{"formula": "MAX-phase Mo2GaC", "case": "Si substitutional on C, 1 of 8 replaced", "xc": "r2SCAN", "substitution energy [eV]": 2.13}
{"formula": "TiVGe", "sg": "P4/nmm", "case": "(001) surface, 14.0 Å film", "xc": "r2SCAN+D3(BJ)", "calculated E_gap [eV]": 0.00}
{"formula": "BaZnGa", "sg": "P-6m2", "case": "neutral Ga interstitial, 24-atom cell", "xc": "WC", "density of states N(E) averaged over approximately EF ± 0.4 eV [states/eV per atom]": 0.702}
{"formula": "orthorhombic ZnSiO3 (100)", "sg": "Pnma, #62", "case": "9.8 Å thick film", "xc": "PBEsol+D3(BJ)", "valence band maximum below the vacuum level [eV]": 6.34}